Computed values

PBEsol (partly with r2SCAN force constants) + T-matrix and Boltzmann transport run on diamond cubic Si (Fd-3m), substitutional Mn dopant (Mn_{Si}), neutral, 3 unpaired electrons, 1e20 defects/cm³ (remark: the same calculation in r2SCAN missed its lab check; leaves out scattering by the defect's spin or reorientation; rough, as its electronic state depends on the k-points; rough, as an atom is too loosely held to be harmonic) finished: average inverse phonon lifetime due to defects at 1 THz = 790 ns⁻¹, average inverse phonon lifetime due to defects at 1.5 THz = 100 ns⁻¹, average inverse phonon lifetime due to defects at 2 THz = 55 ns⁻¹, average inverse phonon lifetime due to defects at 3 THz = 190 ns⁻¹, average inverse phonon lifetime due to defects at 4 THz = 120 ns⁻¹, average inverse phonon lifetime due to defects at 6 THz = 120 ns⁻¹
PBEsol (partly with r2SCAN force constants) + T-matrix and Boltzmann transport run on zinc-blende ZnSe (F-43m), B on Zn's site, charge +1, no free-carrier scattering, 1e20 defects/cm³ (remark: the same calculation in r2SCAN missed its lab check on dopants that give free carriers; the defect's scattering is probably a little low) finished: average inverse phonon lifetime due to defects at 0.5 THz = 0.041 ns⁻¹, average inverse phonon lifetime due to defects at 1 THz = 0.99 ns⁻¹, average inverse phonon lifetime due to defects at 1.5 THz = 10 ns⁻¹, average inverse phonon lifetime due to defects at 2 THz = 38 ns⁻¹, average inverse phonon lifetime due to defects at 3 THz = 100 ns⁻¹
HSE06 (partly with r2SCAN force constants) + T-matrix and Boltzmann transport run on 4H-SiC (P6_3mc), Ag replacing C (Ag_{C}), 4H polytype, hexagonal (h) C site, charge +3, no free-carrier scattering, 1e20 defects/cm³ (remark: the same calculation in r2SCAN missed its lab check on dopants that give free carriers; the defect's scattering is probably a little low; from a small supercell, whose images affect the defect strongly) finished: average inverse phonon lifetime due to defects at 2 THz = 160 ns⁻¹, average inverse phonon lifetime due to defects at 3 THz = 9.1 ns⁻¹, average inverse phonon lifetime due to defects at 4 THz = 12 ns⁻¹, average inverse phonon lifetime due to defects at 6 THz = 37 ns⁻¹, average inverse phonon lifetime due to defects at 8 THz = 120 ns⁻¹, average inverse phonon lifetime due to defects at 12 THz = 140 ns⁻¹
HSE06 (partly with r2SCAN force constants) + T-matrix and Boltzmann transport run on ZnInGaO4 (R3m), Co replacing Ga (Co_{Ga}), ordered model, neutral, 2 unpaired electrons, 1e20 defects/cm³ (remark: the same calculation in r2SCAN missed its lab check; leaves out scattering by the defect's spin or reorientation; the real, disordered material conducts heat much less well) finished: average inverse phonon lifetime due to defects at 0.5 THz = 0.0016 ns⁻¹, average inverse phonon lifetime due to defects at 1 THz = 0.019 ns⁻¹, average inverse phonon lifetime due to defects at 1.5 THz = 0.086 ns⁻¹, average inverse phonon lifetime due to defects at 2 THz = 0.25 ns⁻¹, average inverse phonon lifetime due to defects at 3 THz = 16 ns⁻¹, average inverse phonon lifetime due to defects at 4 THz = 6.2 ns⁻¹
HSE06 (partly with r2SCAN force constants) + T-matrix and Boltzmann transport run on monoclinic HfO2 (P2_1/c), C replacing Hf (C_{Hf}), charge -4, C relaxed off the site, like an interstitial beside a vacancy, no free-carrier scattering, 1e20 defects/cm³ (remark: the same calculation in r2SCAN missed its lab check on dopants that give free carriers; the defect's scattering is probably a little low; the host's anharmonic force constants fit less well than usual) finished: average inverse phonon lifetime due to defects at 1.5 THz = 23 ns⁻¹, average inverse phonon lifetime due to defects at 2 THz = 81 ns⁻¹, average inverse phonon lifetime due to defects at 3 THz = 150 ns⁻¹, average inverse phonon lifetime due to defects at 4 THz = 140 ns⁻¹, average inverse phonon lifetime due to defects at 6 THz = 170 ns⁻¹, average inverse phonon lifetime due to defects at 8 THz = 190 ns⁻¹
PBEsol (partly with r2SCAN force constants) + T-matrix and Boltzmann transport run on zinc-blende InAs (F-43m), Ge on In's site, charge +1, no free-carrier scattering, 1e20 defects/cm³ (remark: the same calculation in r2SCAN missed its lab check on dopants that give free carriers; the defect's scattering is probably a little low; the host's gap nearly or wholly closes in this functional) finished: average inverse phonon lifetime due to defects at 0.5 THz = 0.033 ns⁻¹, average inverse phonon lifetime due to defects at 1 THz = 1.6 ns⁻¹, average inverse phonon lifetime due to defects at 1.5 THz = 32 ns⁻¹, average inverse phonon lifetime due to defects at 2 THz = 49 ns⁻¹
HSE06 (partly with r2SCAN force constants) + T-matrix and Boltzmann transport run on zinc-blende GeSi (F-43m), interstitial F, ordered model, charge -1, no free-carrier scattering, 1e20 defects/cm³ (remark: the same calculation in r2SCAN missed its lab check on dopants that give free carriers; the real, disordered material conducts heat much less well) finished: average inverse phonon lifetime due to defects at 0.5 THz = 0.0040 ns⁻¹, average inverse phonon lifetime due to defects at 1 THz = 0.071 ns⁻¹, average inverse phonon lifetime due to defects at 1.5 THz = 0.44 ns⁻¹, average inverse phonon lifetime due to defects at 2 THz = 2.3 ns⁻¹, average inverse phonon lifetime due to defects at 3 THz = 30 ns⁻¹, average inverse phonon lifetime due to defects at 4 THz = 24 ns⁻¹
r2SCAN + T-matrix and Boltzmann transport run on B4 ZnO, N replacing O (N_{O}), charge -1, no free-carrier scattering, 1e20 defects/cm³ (remark: this method missed its lab check on dopants that give free carriers; the defect's scattering is probably a little low) finished: average inverse phonon lifetime due to defects at 1.5 THz = 0.29 ns⁻¹, average inverse phonon lifetime due to defects at 2 THz = 0.81 ns⁻¹, average inverse phonon lifetime due to defects at 3 THz = 11 ns⁻¹, average inverse phonon lifetime due to defects at 4 THz = 7.3 ns⁻¹
r2SCAN + T-matrix and Boltzmann transport run on cubic GaP, Sb replacing Ga (Sb_{Ga}), neutral, 1e20 defects/cm³ (remark: this method missed its lab check; its structure depends on the supercell's size) finished: average inverse phonon lifetime due to defects at 0.5 THz = 0.26 ns⁻¹, average inverse phonon lifetime due to defects at 1 THz = 33 ns⁻¹, average inverse phonon lifetime due to defects at 1.5 THz = 72 ns⁻¹, average inverse phonon lifetime due to defects at 2 THz = 160 ns⁻¹, average inverse phonon lifetime due to defects at 3 THz = 78 ns⁻¹
PBEsol (partly with r2SCAN force constants) + T-matrix and Boltzmann transport run on zinc-blende BN, Mo replacing B (Mo_{B}), charge +1, 2 unpaired electrons, no free-carrier scattering, 1e20 defects/cm³ (remark: the same calculation in r2SCAN missed its lab check on dopants that give free carriers; the defect's scattering is probably a little low; leaves out scattering by the defect's spin or reorientation; from a small supercell, whose images affect the defect strongly) finished: average inverse phonon lifetime due to defects at 3 THz = 8.3 ns⁻¹, average inverse phonon lifetime due to defects at 4 THz = 750 ns⁻¹, average inverse phonon lifetime due to defects at 6 THz = 55 ns⁻¹, average inverse phonon lifetime due to defects at 8 THz = 43 ns⁻¹, average inverse phonon lifetime due to defects at 12 THz = 78 ns⁻¹, average inverse phonon lifetime due to defects at 16 THz = 110 ns⁻¹
PBEsol (partly with r2SCAN force constants) + T-matrix and Boltzmann transport run on rock-salt MgO, H replacing O (H_{O}), charge +1, no free-carrier scattering, 1e20 defects/cm³ (remark: the same calculation in r2SCAN missed its lab check on dopants that give free carriers; the defect's scattering is probably a little low) finished: average inverse phonon lifetime due to defects at 2 THz = 0.42 ns⁻¹, average inverse phonon lifetime due to defects at 3 THz = 2.0 ns⁻¹, average inverse phonon lifetime due to defects at 4 THz = 5.4 ns⁻¹, average inverse phonon lifetime due to defects at 6 THz = 18 ns⁻¹, average inverse phonon lifetime due to defects at 8 THz = 57 ns⁻¹, average inverse phonon lifetime due to defects at 12 THz = 100 ns⁻¹
HSE06 (partly with r2SCAN force constants) + T-matrix and Boltzmann transport run on alpha-GaN, Cu replacing Ga (Cu_{Ga}), charge -1, 1 unpaired electron, no free-carrier scattering, 1e20 defects/cm³ (remark: the same calculation in r2SCAN missed its lab check on dopants that give free carriers; the defect's scattering is probably a little low; leaves out scattering by the defect's spin or reorientation) finished: average inverse phonon lifetime due to defects at 1 THz = 1.8 ns⁻¹, average inverse phonon lifetime due to defects at 1.5 THz = 12 ns⁻¹, average inverse phonon lifetime due to defects at 2 THz = 59 ns⁻¹, average inverse phonon lifetime due to defects at 3 THz = 140 ns⁻¹, average inverse phonon lifetime due to defects at 4 THz = 99 ns⁻¹, average inverse phonon lifetime due to defects at 6 THz = 43 ns⁻¹